Calculations on the reaction O-H* + Ir(acac)3 → O-Ir(acac)2* + Hacac (Ir(acac)3 = tris(acetylacetonato)iridium) at a full inhibitor layer of (dimethylamino)trimethylsilane (bound by SiMe3(NMe2) + H* → SiC3H9* + C2H7N; 2.8 per nm²) on amorphous SiO2 with 4.1 OH per nm² (1.45 nm² cell, gas at 10 Pa) with transition-state theory on HSE06-D3(BJ)//r2SCAN+rVV10 (remark: not checked against measurements; crowded by its periodic images; from a constrained structure, not a true saddle; one patch of a glass that a learned potential made; the slab has a lower form; with estimated vibrations) yield an Arrhenius Ea of the reaction from the adsorbed state at 250 °C of 4.97 eV and a common logarithm of the forward reaction rate coefficient (per second, from the adsorbed state) at 250 °C of -37.4.